Compound & Space group & Case & Functional & Remark & Result \\
\hline
In & I4/mmm & - & WC & - & density of states within about 0.2 eV of the Fermi energy 0.429 states/eV per atom; mean magnitude of the group velocity on the Fermi surface 15.33 10⁵ m/s \\
MoNiGe$_{4}$ & R$\bar{3}$m & - & r²SCAN & - & density of states within about 0.2 eV of the Fermi energy 0.390 states/eV per atom \\
InNa$_{3}$O$_{2}$ & Pmmm & - & r²SCAN & - & density of states within about 0.2 eV of the Fermi energy 0.207 states/eV per atom \\
Hf2TiN3 & P-3m1 & +4.5% biaxial strain in the (0001) plane, other dimensions held & revTPSS & - & density of states within about 0.2 eV of the Fermi energy 0.386 states/eV per atom \\
rock-salt YP & Fm-3m & - & PBE & - & density of states within about 0.2 eV of the Fermi energy 0.106 states/eV per atom; Hill shear modulus 59.18 GPa; Hill-averaged Young's modulus 144.3 GPa; stiffness matrix element C11 200.1 GPa; stiffness matrix element C12 28.54 GPa; stiffness matrix element C44 45.98 GPa \\
Ge$_{3}$Si$_{2}$C & P3m1 & -1% (0001) biaxial strain & SCAN & - & density of states within about 0.2 eV of the Fermi energy 0.077 states/eV per atom \\
B2 ScPt & - & - & LDA & - & density of states within about 0.2 eV of the Fermi energy 0.635 states/eV per atom; mean magnitude of the group velocity on the Fermi surface 6.857 10⁵ m/s \\
PtSb & P6$_{3}$/mmc & starting prototype: wurtzite & WC & doubtful & density of states within about 0.2 eV of the Fermi energy 0.623 states/eV per atom; mean magnitude of the group velocity on the Fermi surface 6.976 10⁵ m/s \\
Pt2PAsSe6 & Cm & - & LDA & - & density of states within about 0.2 eV of the Fermi energy 0.565 states/eV per atom \\
Ba$_{3}$Al$_{2}$Pb$_{2}$ & Immm & lattice parameters set to Ba$_{3}$Al$_{2}$Sn$_{2}$ values & MS2 & - & density of states within about 0.2 eV of the Fermi energy 0.356 states/eV per atom \\
Zr$_{3}$V$_{2}$N$_{5}$ & R$\bar{3}$m & pressurized to 15 GPa & PBEsol & - & density of states within about 0.2 eV of the Fermi energy 0.466 states/eV per atom \\
C15 YIr$_{2}$ & Fd$\bar{3}$m & - & PW91 & - & density of states within about 0.2 eV of the Fermi energy 0.603 states/eV per atom \\
FeCo3PtNi3 & P4mm & - & PBE & - & density of states within about 0.2 eV of the Fermi energy 1.043 states/eV per atom; spin polarisation near the Fermi level -65.81 %; largest single-site spin moment (m$_{max}$) 2.780 Bohr magnetons \\
HfSnSe$_{4}$ & P4/mmm & - & LDA & - & density of states within about 0.2 eV of the Fermi energy 0.598 states/eV per atom \\
HfZr$_{3}$C$_{3}$N & R3m & - & rev-vdW-DF2 & - & density of states within about 0.2 eV of the Fermi energy 0.167 states/eV per atom \\
Ti2CuAl & Pmmm & +3% shear strain between [001] and [100] & PW91 & - & density of states within about 0.2 eV of the Fermi energy 1.016 states/eV per atom \\
AuAg$_{3}$In & R3m & +1.5% (0001) biaxial strain & LDA & - & density of states within about 0.2 eV of the Fermi energy 0.289 states/eV per atom \\
MoReTe$_{4}$ & P$\bar{6}$m2 & - & PBE & - & density of states within about 0.2 eV of the Fermi energy 0.478 states/eV per atom; spin polarisation near the Fermi level 40.11 %; largest single-site spin moment (m$_{max}$) 0.703 Bohr magnetons \\
α-Ti & P63/mmc & +4.5% uniaxial strain along [11-20], other dimensions held & PBE & - & density of states within about 0.2 eV of the Fermi energy 1.143 states/eV per atom; mean magnitude of the group velocity on the Fermi surface 2.662 10⁵ m/s \\
WSi2 & Fm-3m & - & PBEsol & - & density of states within about 0.2 eV of the Fermi energy 0.730 states/eV per atom; mean magnitude of the group velocity on the Fermi surface 5.040 10⁵ m/s; relative energy E$_{rel}$ (reference: P6222 structure) 852.3 meV/atom \\
MnCo$_{2}$ & P$\bar{3}$m1 & [1$\bar{1}$00] axis strained by +2%, remaining dimensions unchanged & PBE & - & density of states within about 0.2 eV of the Fermi energy 1.620 states/eV per atom; mean magnitude of the group velocity on the Fermi surface 2.739 10⁵ m/s \\
TiMoN$_{2}$ & R$\bar{3}$m & - & rev-vdW-DF2 & - & density of states within about 0.2 eV of the Fermi energy 0.570 states/eV per atom; mean magnitude of the group velocity on the Fermi surface 5.084 10⁵ m/s \\
Ti$_{4}$Ru$_{5}$Ni & P4/mmm & -1.5% (110) biaxial strain & PBE & - & density of states within about 0.2 eV of the Fermi energy 0.752 states/eV per atom; spin polarisation near the Fermi level -11.04 %; largest single-site spin moment (m$_{max}$) 0.578 Bohr magnetons \\
D03 Fe$_{3}$Ga & - & - & PBEsol & - & density of states within about 0.2 eV of the Fermi energy 0.821 states/eV per atom; mean magnitude of the group velocity on the Fermi surface 2.558 10⁵ m/s; spin polarisation near the Fermi level -41.14 %; Hill shear modulus 70.86 GPa; Hill-averaged Young's modulus 190.3 GPa; stiffness matrix element C11 230.0 GPa \\
ZrWN$_{2}$ & P$\bar{6}$m2 & pressurized to 4 GPa & r²SCAN & - & density of states within about 0.2 eV of the Fermi energy 0.160 states/eV per atom; mean magnitude of the group velocity on the Fermi surface 2.828 10⁵ m/s \\
ZrAl$_{2}$Sn & Pmm2 & [100] axis strained by +2%, remaining dimensions unchanged & WC & - & density of states within about 0.2 eV of the Fermi energy 0.441 states/eV per atom \\
KFeSSe & Cc & +3.6% (001) biaxial strain & r²SCAN & not the ground state & density of states within about 0.2 eV of the Fermi energy 0.348 states/eV per atom; spin polarisation near the Fermi level 99.96 %; largest single-site spin moment (m$_{max}$) 2.669 Bohr magnetons \\
RuPt & P$\bar{6}$m2 & pressurized to 8 GPa & PBEsol & - & density of states within about 0.2 eV of the Fermi energy 1.299 states/eV per atom; mean magnitude of the group velocity on the Fermi surface 3.798 10⁵ m/s \\
SrAg$_{2}$Hg & Cmcm & - & LDA & - & density of states within about 0.2 eV of the Fermi energy 0.400 states/eV per atom \\
Mn2NCl & P3m1 & no spin & revTPSS & - & density of states within about 0.2 eV of the Fermi energy 0.839 states/eV per atom; mean magnitude of the group velocity on the Fermi surface 1.044 10⁵ m/s \\
1T-NiTe$_{2}$ & - & +2% (0001) biaxial strain & r2SCAN+rVV10 & - & density of states within about 0.2 eV of the Fermi energy 0.494 states/eV per atom; mean magnitude of the group velocity on the Fermi surface 5.775 10⁵ m/s; E$_{strain}$ 7.907 meV/atom; direction-averaged in-plane stress σ$_{ip}$ (positive for tension) 2.801 GPa \\
CoNi$_{2}$Cu$_{2}$ & R3m & -0.5% (0001) biaxial strain & PBE & - & density of states within about 0.2 eV of the Fermi energy 0.937 states/eV per atom; spin polarisation near the Fermi level -53.35 %; largest single-site spin moment (m$_{max}$) 1.604 Bohr magnetons \\